Calculated properties

Within rev-vdW-DF2//r2SCAN+rVV10, the reaction RuCpEt(CO)2 → Ru(C5H5)Et(CO)* + CO* (RuCpEt(CO)2 = dicarbonyl(cyclopentadienyl)(ethyl)ruthenium) at a full inhibitor layer of acetylacetone (enol) (bound by Hacac → C5H7O2* + ½ H2; 3.4 per nm²), less one molecule per cell, on clean TiN(100) (1.78 nm² cell) (remark: not checked against measurements; an unconfirmed saddle; its electronic state is in doubt) is found to have an activation barrier (from the adsorbed state) of 2.15 eV.
The reaction O-[C3H9Si]* + Cu(hfac)2 → O-Cu(hfac)* + [C3H9Si]hfac (Cu(hfac)2 = bis(hexafluoroacetylacetonato)copper) at a full inhibitor layer of (dimethylamino)trimethylsilane (bound by SiMe3(NMe2) + H* → SiC3H9* + C2H7N; 2.8 per nm²) on amorphous SiO2 with 4.1 OH per nm² (1.45 nm² cell) was studied in optB88-vdW//r2SCAN+rVV10 (remark: not checked against measurements; crowded by its periodic images; one patch of a glass that a learned potential made; the slab has a lower form), where its activation barrier (from the adsorbed state) equals 2.54 eV.